First-principles data

crystal	space group	case	functional	E_vac − EF [eV]
Zr5Ru4Cu	P4/mmm	(110) surface, 9.1 Å film	r2SCAN meta-GGA	4.20